PET-OMat-S (machine-learned potential) predicts that the trigonal Al4Cu2Ni3Pt(11-20) surface [P3m1] (6.0 Å film) has an E_surf of 1.45 J m⁻².

SevenNet-l3i5 (machine-learned potential) predicts that a neutral S vacancy (site 2 of 6) in NbSnPtS6 [P3m1] (36-atom cell, from the pure elements) (remark: doubtful: it includes the strain energy of another functional's geometry) has a ΔE_f of 1.29 eV.

PBEsol gives neutral V_N (site 3 of 4) in orthorhombic W3TaN4 [Pmm2] (32-atom cell, from the pure elements) a ΔE_f of 1.66 eV.

r2SCAN predicts that neutral V_O (site 1 of 3) in monoclinic Sc5CO5 [C2/m] (33-atom cell) has an average outward displacement of the defect's nearest neighbors of 0.085 Å and a greatest distance moved by any host atom of 0.125 Å.

HSE06 gives neutral V_Pt (site 1 of 3) in monoclinic Pt3IrGe4 [Pm] (32-atom cell, from the pure elements) (remark: doubtful: it includes the strain energy of another functional's geometry) a ΔE_f of 1.69 eV.

HSE06 gives Sr_K in cubic TaKO3 (7.14% Sr) a calculated largest E_g near the Fermi energy of 3.641 eV and a calculated energy separation between the highest filled and lowest empty states of 0.000 eV. When TaKO3 (Pm-3m) is measured, the band gap is 3.6 eV (n-type).

HSE06 predicts that Sc_Zr in monoclinic ZrGe2O6 [C2/c] (1 in 4) (remark: doubtful: the cell may not be fully relaxed) has a calculated largest E_g near the Fermi energy of 5.129 eV, a calculated energy separation between the highest filled and lowest empty states of 0.594 eV and a largest local magnetic moment (spin contribution) of 0.365 μB.

PET-MAD-S 1.6 (machine-learned potential) predicts that Au5Ga2SnPb [Cm] has a mean atomic volume of 20.9 Å^3/atom.